{"formula": "bare Ru(0001)", "case": "reaction C7H5O* + H2O → benzaldehyde + OH* at a full inhibitor layer of benzaldehyde (bound by benzaldehyde → C7H5O* + ½ H2; 2.5 per nm²), 1.57 nm² cell", "xc": "r2SCAN+rVV10", "partial charge of the reacting H atom at the transition state from Bader analysis [e]": 0.40}
{"formula": "clean (001)-oriented C54 TiSi2 surface", "case": "Co atom (in C5H5Co; bonded to 5 C, and to 2 Si and 2 Ti of the surface) of reacted CoCp(CO)2 (split into C5H5Co (on Si and Ti), CO (on Ti) and CO (on Si and Ti)), coverage 0.64 per nm²", "xc": "r2SCAN on r2SCAN+rVV10 geometries", "remark": "the thin slab distorts; the surface is metastable, as it has a lower form; other products may be lower", "ground-state Bader charge of Co [e]": -0.38, "Bader charge of Co with the core hole (hole charge included) [e]": -0.31, "adsorbate's uptake of Bader electrons in response to core ionisation (overstates the charge transfer)": 0.92}
{"formula": "gas-phase reaction CuF(NH2)⁻ → CuF⁻ + NH2", "xc": "ωB97M-V//ωB97X-D3(BJ)", "remark": "not checked against measurements; the double hybrid and the other functionals disagree", "energy change on dissociation at 0 K [eV]": 3.75}
{"formula": "wurtzite GaN doped with 16.7% Y on the cation sites", "case": "(0001) film at +1% biaxial strain, one quasi-random Ga40Y8N48 cell", "xc": "r2SCAN+rVV10", "remark": "this method missed its lab check", "in-plane optical dielectric constant (perpendicular to c)": 5.82, "out-of-plane optical dielectric constant (parallel to c)": 5.87}
{"formula": "HfZrO4", "sg": "Pc", "case": "Ga on Hf's site, polar orthorhombic phase, Hf and Zr in alternate (001) planes, charge -2, spin 1/2, about C1 symmetry", "xc": "hybrid DFT (HSE06)", "remark": "this charge is never the stable one", "sum of Ga atomic spin populations [electrons]": 0.49, "sum of Hf atomic spin populations [electrons]": 0.04, "sum of O atomic spin populations [electrons]": 0.38, "sum of Zr atomic spin populations [electrons]": 0.09}
{"formula": "am-InGaZnO4", "case": "Ga atom (bonded to 4 O; 3.75 Å from the defect) at an O vacancy (charge +2; the missing O was bonded to 2 In and 1 Ga; nearest metals In at 2.3 Å, Ga at 2.9 Å, In at 3.0 Å, Ga at 3.7 Å and Ga at 3.8 Å)", "xc": "DFT (r2SCAN)", "remark": "such values missed their lab check; a learned potential made the glass", "quadrupole interaction constant C_Q of the ⁷¹Ga nucleus [MHz]": -15.0, "asymmetry parameter of the nuclear quadrupole interaction": 0.53}
{"formula": "electron-attachment-induced fragmentation of vapor-phase MgHCl into MgCl⁻ and neutral H", "xc": "B2GP-PLYP-D3(BJ)//ωB97X-D3(BJ)", "remark": "not checked against measurements", "thermochemical reaction threshold ΔE(0 K) [eV]": 1.34}
{"formula": "amorphous In-Ga-Zn oxide (In:Ga:Zn = 5:1:6)", "case": "Ga atom (bonded to 5 O; 3.58 Å from the defect) at an O vacancy holding one H (charge -1; as H on metal; the missing O was bonded to 3 In; nearest metals In at 1.9 Å, In at 2.2 Å, In at 2.4 Å, In at 2.5 Å and Ga at 3.6 Å)", "xc": "LAK on r2SCAN geometries", "remark": "such values missed their lab check; a learned potential made the glass; it may ionize in a larger cell; metals trap two of the electrons, and in HSE06 such forms are almost never as stable as charge +1; includes a lasting rearrangement of the glass", "quadrupole interaction constant C_Q of the ⁷¹Ga nucleus [MHz]": -25.5}
{"formula": "gaseous YF2⁺", "case": "singlet, cation of: yttrium difluoride", "xc": "ωB97X-D3(BJ)", "ω_harm (mode 1 of 3, numbered by increasing wavenumber) [cm-1]": 146, "ω_harm (mode 2 of 3, numbered by increasing wavenumber) [cm-1]": 676, "ω_harm (mode 3 of 3, numbered by increasing wavenumber) [cm-1]": 684}
{"formula": "wurtzite AlN doped with 33.3% Sb on the cation sites", "case": "stress-free, one quasi-random Al32Sb16N48 cell", "xc": "hybrid DFT (HSE06)", "piezoelectrically stiffened longitudinal sound velocity along the c axis [km s⁻¹]": 7.41}
{"formula": "a shorted capacitor of polar (Pca21) Hf0.5Zr0.5O2 (001) between W(110) electrodes", "case": "8 cation planes thick, ordered alloy, bcc W strained to fit the film, abrupt single-domain model, polarization counted from cubic fluorite, with 1/2 F added for each outermost cation at its top interface, polarized away from the top interface", "xc": "r2SCAN+rVV10", "remark": "not checked against measurements", "P_z(film center)/P_z(bulk) [%]": 110}
{"formula": "clean Co(0001) surface", "case": "surface Co atom (bonded to 9 Co, and to F and Mo of the adsorbate; level with the adsorbate-free surface's top heavy atom) beside reacted MoF6 (split into F5Mo (on Co) and F (on Co)), coverage 1.19 per nm²", "xc": "PBEsol ΔSCF on r2SCAN+rVV10 geometries", "remark": "its lab check passed, but had no case like this; its calibration, in a metal, may not carry over; other products may be lower; about the mean of a spin-split line", "Co 2p3/2 binding energy (referenced to the Fermi level, calibrated to one measured line) [eV]": 778.26}
{"formula": "gallium zinc oxide (amorphous, 1 Ga per 5 Zn)", "case": "Zn atom (bonded to 4 O at 1.93 to 2.05 Å) (the lower in coupling of 2 such), defect-free, quenched sample 2", "xc": "r2SCAN with semicore states", "remark": "such values missed their lab check; a learned potential made the glass", "⁶⁷Zn C_Q [MHz]": 21.7}
{"formula": "the gas-phase dissociative ionization e⁻ + GaF3(OMe2) → GaF2(OMe2) + F⁺ + 2 e⁻", "xc": "r2SCAN-D4//ωB97X-D3(BJ)", "remark": "not checked against measurements", "thermochemical reaction threshold ΔE(0 K) [eV]": 23.02}
{"formula": "freestanding ZrO2 membrane with (010) faces and 6 cation layers, derived from the monoclinic P21/c polymorph", "case": "with 1 × (O added as a peroxide) on each face per 27 Å² cell", "xc": "r2SCAN+rVV10", "remark": "the same calculation in HSE06 missed its lab check; the k-mesh can miss a band edge", "mean bulk-based ionization potential (IP) of the top and bottom surfaces [eV]": 8.10}
{"formula": "Si", "sg": "Fd-3m", "case": "cleavage fracture along a (111) sheet of Cu_i defects, 1.95 Cu per nm² or 1 per 4 primitive cells of the plane, neutral cell, cut between atomic planes 2.36 Å apart", "xc": "DFT (r2SCAN)", "energy per unit area to pull the two half-crystals rigidly apart by 0.25 Å [J/m²]": 0.244, "energy per unit area to pull the two half-crystals rigidly apart by 0.45 Å [J/m²]": 0.616, "energy per unit area to pull the two half-crystals rigidly apart by 0.52 Å [J/m²]": 0.756, "energy per unit area to pull the two half-crystals rigidly apart by 0.65 Å [J/m²]": 1.016, "energy per unit area to pull the two half-crystals rigidly apart by 0.9 Å [J/m²]": 1.481, "energy per unit area to pull the two half-crystals rigidly apart by 1.4 Å [J/m²]": 2.217}
{"formula": "Cl adsorbed on clean Cu(110), coverage 8.4 nm⁻²", "case": "removal of one surface atom as CuCl(g), 0.72 nm² cell", "xc": "r2SCAN+rVV10", "remark": "not checked against measurements; an upper bound", "lowest-energy removal cost among the sites examined, any ligands taken off the surface [eV]": 3.65}
{"formula": "GaAs(110) with 1 ML of OH on Ga and 1 ML of H on As (1 ML = one per top-layer atom of that element)", "case": "Cl atom (in ClMoO2; bonded to Mo) of the adsorbed product of the step O-H* + MoO2Cl2 → O-MoO2Cl* + HCl, coverage 0.74 per nm²", "xc": "HSE06 ΔSCF on r2SCAN+rVV10 geometries", "remark": "not checked against measurements; the surface is metastable, as it has a lower form; the product may have lower forms; less sure, as electrons probably drifted into a level that the hole pulls down", "Cl 2p3/2 core-electron binding energy shift (ΔCEBE) relative to Cl bound to Mo in an isolated MoO2Cl2 molecule [eV]": -1.96}
{"formula": "Rh(111) bearing a Cp adlayer", "case": "1.57 nm² cell", "xc": "RPBE//rev-vdW-DF2", "remark": "not checked against measurements; a forced packing, past saturation", "ΔE_f per adsorbate at 3.8 nm^-2 vs. CH4(g) and H2(g), mean [eV]": 6.94}
{"formula": "bulk solid phase of CuCl2", "sg": "C2/m", "case": "etch reaction CuCl2(s) + 2 Hacac(g) → Cu(acac)2(g) + 2 HCl(g)", "xc": "RPBE//r2SCAN+rVV10", "remark": "only r2SCAN+rVV10 has a lab check's verdict", "overall reaction energy, normalised to the number of atoms removed [eV]": 0.73}
{"formula": "α-cristobalite SiO2(101) with 4.9 single silanols per nm²", "case": "band of the umbrella of CH3 bonded to C (6 modes per cell) at the reacting site after the step O-H* + Mo(NtBu)2(NMe2)2 → O-Mo(NtBu)2(NMe2)* + HNMe2, 1.6 nm² cell", "xc": "DFT (PBEsol)", "remark": "such values missed their lab check in r2SCAN+rVV10; the product may have lower forms", "intensity-weighted mean harmonic frequency [cm-1]": 1313}
{"formula": "4H-SiC", "case": "complex of antisite Si on the C sublattice and a F interstitial defect, 4H polytype, charge -1, on the C site with 4 Si at 1.88 to 1.90 Å, atom: F with 4 Si at 1.86 to 2.23 Å and 5 C at 2.28 to 2.36 Å, part of the defect", "xc": "PBEsol ΔSCF on r2SCAN geometries", "remark": "such values missed their lab check, which had only other elements", "ΔE_B(F 1s) relative to F_C (q = +1) [eV]": -2.85}
{"formula": "clean Mo(110) surface", "case": "reaction MoCl5 → MoCl4* + Cl* at a full inhibitor layer of CF3COOH (bound by CF3COOH → C2OF3* + O* + ½ H2; 3.9 per nm²), less one molecule per cell,, 1.54 nm² cell, gas at 10 Pa", "xc": "transition-state theory on rev-vdW-DF2//r2SCAN+rVV10", "remark": "not checked against measurements; from a constrained structure, not a true saddle; the inhibitors move aside, over an unknown barrier; with estimated vibrations", "Arrhenius parameter E_a for the rate constant from the adsorbed state at 400 °C [eV]": 0.30, "log10[k(400 °C)/s⁻¹] for the adsorbed precursor state reacting": 11.0, "log10 k_r (reverse reaction, k_r in s⁻¹) at 400 °C": 12.2, "log10(forward TOF / s⁻¹) at 400 °C, without the back reaction": 4.1}
{"formula": "gas-phase reaction Ru(CH3)Cp(CO)2 → Ru(CH3)Cp(CO) + CO", "xc": "a collision-limit estimate on CCSD(T)//PBE0-D3(BJ) with Lindemann falloff", "remark": "not checked against measurements", "log10(k_max / s⁻¹) at 300 °C in 100 Pa N2, with k_max an upper bound on the rate constant": -0.1}